Calculated properties

[a collision-limit estimate on ωB97M(2)//PBE0-D3(BJ)] the gas-phase reaction Ir(Me-amd)(chd) → Ir(Me-amd) + chd, Me-amd: N,N'-dimethylacetamidinato, chd: 1,3-cyclohexadiene (remark: not checked against measurements): log10 of the upper limit to the high-pressure-limit rate constant (s⁻¹) at 200 °C = -27.9, log10 of the upper limit to the high-pressure-limit rate constant (s⁻¹) at 300 °C = -19.4, log10 of the upper limit to the high-pressure-limit rate constant (s⁻¹) at 400 °C = -13.4
[a collision-limit estimate on CCSD(T)//PBE0-D3(BJ)] gas-phase reaction InMe2(NMe2) → InMe(NMe2) + Me (remark: not checked against measurements): log10 of the upper limit to the high-pressure-limit rate constant (s⁻¹) at 200 °C = -11.2, log10 of the upper limit to the high-pressure-limit rate constant (s⁻¹) at 300 °C = -6.0, log10 of the upper limit to the high-pressure-limit rate constant (s⁻¹) at 400 °C = -2.4
[a collision-limit estimate on PBE0-D3(BJ)] the gas-phase reaction SnCl2(py) → SnCl2 + pyridine, py: pyridine (remark: not checked against measurements): log10 of the upper limit to the high-pressure-limit rate constant (s⁻¹) at 200 °C = 7.4, log10 of the upper limit to the high-pressure-limit rate constant (s⁻¹) at 300 °C = 9.3, log10 of the upper limit to the high-pressure-limit rate constant (s⁻¹) at 400 °C = 10.6
[a collision-limit estimate on ωB97M-V//PBE0-D3(BJ)] gas-phase reaction In(OH) → In + OH (remark: not checked against measurements; spin-orbit coupling is treated only roughly): log10 of the upper limit to the high-pressure-limit rate constant (s⁻¹) at 200 °C = -27.7, log10 of the upper limit to the high-pressure-limit rate constant (s⁻¹) at 300 °C = -20.2, log10 of the upper limit to the high-pressure-limit rate constant (s⁻¹) at 400 °C = -15.0
[a collision-limit estimate on ωB97M-V//PBE0-D3(BJ)] gas-phase reaction LiH → Li + H (remark: not checked against measurements): log10 of the upper limit to the high-pressure-limit rate constant (s⁻¹) at 200 °C = -12.3, log10 of the upper limit to the high-pressure-limit rate constant (s⁻¹) at 300 °C = -7.6, log10 of the upper limit to the high-pressure-limit rate constant (s⁻¹) at 400 °C = -4.2
[a collision-limit estimate on ωB97M-V//PBE0-D3(BJ)] the gas-phase reaction SeH(NHMe) → SeH + NHMe (remark: not checked against measurements): log10 of the upper limit to the high-pressure-limit rate constant (s⁻¹) at 200 °C = -5.9, log10 of the upper limit to the high-pressure-limit rate constant (s⁻¹) at 300 °C = -1.8, log10 of the upper limit to the high-pressure-limit rate constant (s⁻¹) at 400 °C = 1.1
[a collision-limit estimate on ωB97M(2)//PBE0-D3(BJ)] gas-phase reaction Zn(dmamp)2 → Zn(dmamp) + dmamp, dmamp: 1-dimethylamino-2-methyl-2-propoxo (remark: not checked against measurements): log10 of the upper limit to the high-pressure-limit rate constant (s⁻¹) at 200 °C = -25.3, log10 of the upper limit to the high-pressure-limit rate constant (s⁻¹) at 300 °C = -17.0, log10 of the upper limit to the high-pressure-limit rate constant (s⁻¹) at 400 °C = -11.2
[a collision-limit estimate on ωB97M-V//PBE0-D3(BJ)] gas-phase reaction SiF3(OtBu) → SiF2(OtBu) + F (remark: not checked against measurements): log10 of the upper limit to the high-pressure-limit rate constant (s⁻¹) at 200 °C = -58.0, log10 of the upper limit to the high-pressure-limit rate constant (s⁻¹) at 300 °C = -44.8, log10 of the upper limit to the high-pressure-limit rate constant (s⁻¹) at 400 °C = -35.5
[a collision-limit estimate on ωB97M-V//PBE0-D3(BJ)] gas-phase reaction ZrCp2(OiPr)2 → ZrCp2(OiPr) + OiPr (remark: not checked against measurements): log10 of the upper limit to the high-pressure-limit rate constant (s⁻¹) at 200 °C = -23.5, log10 of the upper limit to the high-pressure-limit rate constant (s⁻¹) at 300 °C = -15.8, log10 of the upper limit to the high-pressure-limit rate constant (s⁻¹) at 400 °C = -10.3
[a collision-limit estimate on CCSD(T)//PBE0-D3(BJ)] the gas-phase reaction YCp3(NHMe2) → YCp3 + HNMe2 (remark: not checked against measurements): log10 of the upper limit to the high-pressure-limit rate constant (s⁻¹) at 200 °C = 9.6, log10 of the upper limit to the high-pressure-limit rate constant (s⁻¹) at 300 °C = 11.1, log10 of the upper limit to the high-pressure-limit rate constant (s⁻¹) at 400 °C = 12.1
[a collision-limit estimate on CCSD(T)//PBE0-D3(BJ)] gas-phase reaction [MoF4]2 → 2 MoF4 (remark: not checked against measurements; a ground state's spin is unsure): log10 of the upper limit to the high-pressure-limit rate constant (s⁻¹) at 200 °C = 6.5, log10 of the upper limit to the high-pressure-limit rate constant (s⁻¹) at 300 °C = 8.6, log10 of the upper limit to the high-pressure-limit rate constant (s⁻¹) at 400 °C = 10.0
[a collision-limit estimate on r2SCAN-D4//PBE0-D3(BJ)] gas-phase reaction TiH(NMe2)3 → Ti(NMe2)3 + H (remark: not checked against measurements): log10 of the upper limit to the high-pressure-limit rate constant (s⁻¹) at 200 °C = -15.3, log10 of the upper limit to the high-pressure-limit rate constant (s⁻¹) at 300 °C = -9.8, log10 of the upper limit to the high-pressure-limit rate constant (s⁻¹) at 400 °C = -5.8
[a collision-limit estimate on r2SCAN-D4//PBE0-D3(BJ)] the gas-phase reaction SnMe2(NH2)2 → SnMe2(NH2) + NH2 (remark: not checked against measurements): log10 of the upper limit to the high-pressure-limit rate constant (s⁻¹) at 200 °C = -13.5, log10 of the upper limit to the high-pressure-limit rate constant (s⁻¹) at 300 °C = -7.9, log10 of the upper limit to the high-pressure-limit rate constant (s⁻¹) at 400 °C = -4.0
[a collision-limit estimate on PBE0-D3(BJ)] gas-phase reaction Sc(iPr-amd)3 → Sc(iPr-amd)2 + iPr-amd, iPr-amd: N,N'-diisopropylacetamidinato (remark: not checked against measurements): log10 of the upper limit to the high-pressure-limit rate constant (s⁻¹) at 200 °C = -27.8, log10 of the upper limit to the high-pressure-limit rate constant (s⁻¹) at 300 °C = -19.0, log10 of the upper limit to the high-pressure-limit rate constant (s⁻¹) at 400 °C = -12.9
[a collision-limit estimate on CCSD(T)//PBE0-D3(BJ)] the gas-phase reaction Ti(iBu)(NMe2)3 → Ti(NMe2)3 + iBu (remark: not checked against measurements): log10 of the upper limit to the high-pressure-limit rate constant (s⁻¹) at 200 °C = -10.0, log10 of the upper limit to the high-pressure-limit rate constant (s⁻¹) at 300 °C = -4.7, log10 of the upper limit to the high-pressure-limit rate constant (s⁻¹) at 400 °C = -1.0
[a collision-limit estimate on CCSD(T)//PBE0-D3(BJ)] gas-phase reaction [ZnF2]2 → 2 ZnF2 (remark: not checked against measurements): log10 of the upper limit to the high-pressure-limit rate constant (s⁻¹) at 200 °C = 0.7, log10 of the upper limit to the high-pressure-limit rate constant (s⁻¹) at 300 °C = 3.5, log10 of the upper limit to the high-pressure-limit rate constant (s⁻¹) at 400 °C = 5.4
[a collision-limit estimate on ωB97M(2)//PBE0-D3(BJ)] gas-phase reaction InCl2(NCO) → InCl2 + NCO (remark: not checked against measurements): log10 of the upper limit to the high-pressure-limit rate constant (s⁻¹) at 200 °C = -20.2, log10 of the upper limit to the high-pressure-limit rate constant (s⁻¹) at 300 °C = -13.5, log10 of the upper limit to the high-pressure-limit rate constant (s⁻¹) at 400 °C = -8.7
[a collision-limit estimate on ωB97M-V//PBE0-D3(BJ)] gas-phase reaction RhCl(cod) → Rh(cod) + Cl, cod: 1,5-cyclooctadiene (remark: not checked against measurements): log10 of the upper limit to the high-pressure-limit rate constant (s⁻¹) at 200 °C = -26.7, log10 of the upper limit to the high-pressure-limit rate constant (s⁻¹) at 300 °C = -19.1, log10 of the upper limit to the high-pressure-limit rate constant (s⁻¹) at 400 °C = -13.7
[a collision-limit estimate on PBE0-D3(BJ)] gas-phase reaction SiI(NMe2)3 → SiI(NMe2)2 + NMe2 (remark: not checked against measurements): log10 of the upper limit to the high-pressure-limit rate constant (s⁻¹) at 200 °C = -20.8, log10 of the upper limit to the high-pressure-limit rate constant (s⁻¹) at 300 °C = -13.6, log10 of the upper limit to the high-pressure-limit rate constant (s⁻¹) at 400 °C = -8.6
[a collision-limit estimate on r2SCAN-D4//PBE0-D3(BJ)] the gas-phase reaction [InH3]2 → 2 InH3 (remark: not checked against measurements): log10 of the upper limit to the high-pressure-limit rate constant (s⁻¹) at 200 °C = 5.0, log10 of the upper limit to the high-pressure-limit rate constant (s⁻¹) at 300 °C = 6.9, log10 of the upper limit to the high-pressure-limit rate constant (s⁻¹) at 400 °C = 8.3
[a collision-limit estimate on ωB97M(2)//PBE0-D3(BJ)] gas-phase reaction GaEt3(py) → GaEt3 + pyridine, py: pyridine (remark: not checked against measurements): log10 of the upper limit to the high-pressure-limit rate constant (s⁻¹) at 200 °C = 9.2, log10 of the upper limit to the high-pressure-limit rate constant (s⁻¹) at 300 °C = 10.8, log10 of the upper limit to the high-pressure-limit rate constant (s⁻¹) at 400 °C = 11.9
[a collision-limit estimate on r2SCAN-D4//PBE0-D3(BJ)] gas-phase reaction Fe(dmamp)3 → Fe(dmamp)2 + dmamp, dmamp: 1-dimethylamino-2-methyl-2-propoxo (remark: not checked against measurements; a ground state's spin is unsure): log10 of the upper limit to the high-pressure-limit rate constant (s⁻¹) at 200 °C = -7.1, log10 of the upper limit to the high-pressure-limit rate constant (s⁻¹) at 300 °C = -2.1, log10 of the upper limit to the high-pressure-limit rate constant (s⁻¹) at 400 °C = 1.5
[a collision-limit estimate on r2SCAN-D4//PBE0-D3(BJ)] gas-phase reaction Zr(NMe2)3(NEt2) → Zr(NMe2)3 + NEt2 (remark: not checked against measurements): log10 of the upper limit to the high-pressure-limit rate constant (s⁻¹) at 200 °C = -17.7, log10 of the upper limit to the high-pressure-limit rate constant (s⁻¹) at 300 °C = -11.2, log10 of the upper limit to the high-pressure-limit rate constant (s⁻¹) at 400 °C = -6.6
[a collision-limit estimate on r2SCAN-D4//PBE0-D3(BJ)] gas-phase reaction SbMe2Ph → SbMe2 + Ph (remark: not checked against measurements): log10 of the upper limit to the high-pressure-limit rate constant (s⁻¹) at 200 °C = -10.0, log10 of the upper limit to the high-pressure-limit rate constant (s⁻¹) at 300 °C = -4.9, log10 of the upper limit to the high-pressure-limit rate constant (s⁻¹) at 400 °C = -1.4